Compound; Symmetry; Case; Theory; Remark; Result
copper (Cu); Fm-3m, no. 225; relaxed [111] tensile loading at a fixed hydrostatic pressure of −2 GPa, stress and strain measured from equilibrium at that pressure; r2SCAN; -; "transverse strain (perpendicular to the load and to [1-10], at 1% tensile strain) -0.2 %; transverse strain (perpendicular to the load and to [1-10], at 2.5% tensile strain) -0.6 %; transverse strain (perpendicular to the load and to [1-10], at 5% tensile strain) -1.1 %; transverse strain (perpendicular to the load and to [1-10], at 7.5% tensile strain) -1.5 %; transverse strain (perpendicular to the load and to [1-10], at 10% tensile strain) -1.8 %"
Si; Fd-3m; in compression along [110], other stresses relaxed; r2SCAN; -; "transverse strain (along [001], at 0.8% compressive strain) 0.3 %; transverse strain (along [001], at 2% compressive strain) 0.7 %; transverse strain (along [001], at 4% compressive strain) 1.3 %; transverse strain (along [001], at 6% compressive strain) 1.9 %; transverse strain (along [001], at 8% compressive strain) 2.6 %; transverse strain (along [001], at 10% compressive strain) 3.1 %"
tantalum (Ta); Im-3m, no. 229; under uniaxial compression along [100], all other stress components relaxed; r2SCAN; -; "transverse strain (perpendicular to the load and to [010], at 0.8% compressive strain) 0.3 %; transverse strain (perpendicular to the load and to [010], at 2% compressive strain) 0.8 %; transverse strain (perpendicular to the load and to [010], at 4% compressive strain) 1.6 %; transverse strain (perpendicular to the load and to [010], at 5% compressive strain) 2.1 %; transverse strain (perpendicular to the load and to [010], at 5.5% compressive strain) 2.4 %; transverse strain (perpendicular to the load and to [010], at 6% compressive strain) 2.7 %"
aluminum nitride (AlN); P63mc, no. 186; WZ, [2-1-10] compression, other σij = 0; r2SCAN; past the first instability in r2SCAN; "transverse strain (perpendicular to the load and to [0001], at 16% compressive strain) 3.8 %; transverse strain (perpendicular to the load and to [0001], at 18% compressive strain) 4.4 %; transverse strain (perpendicular to the load and to [0001], at 20% compressive strain) 4.5 %; transverse strain (perpendicular to the load and to [0001], at 22% compressive strain) 4.9 %; transverse strain (perpendicular to the load and to [0001], at 24% compressive strain) 5.2 %; transverse strain (perpendicular to the load and to [0001], at 26% compressive strain) 5.5 %"
gallium arsenide (GaAs); F-43m, no. 216; under uniaxial compression along [110], all other stress components relaxed; r2SCAN; past the first instability in r2SCAN; "transverse strain (perpendicular to the load and to [001], at 16% compressive strain) 1.8 %; transverse strain (perpendicular to the load and to [001], at 16.6% compressive strain) 2.4 %; transverse strain (perpendicular to the load and to [001], at 18% compressive strain) 4.0 %"
aluminum (Al); Fm-3m, no. 225; relaxed [100] tensile loading at a fixed hydrostatic pressure of 4 GPa, with the pressurized crystal as the stress and strain reference; r2SCAN; past the first instability in r2SCAN; "transverse strain (along [010], at 35% tensile strain) -4.8 %; transverse strain (along [010], at 37.5% tensile strain) -4.9 %; transverse strain (along [010], at 40% tensile strain) -5.1 %"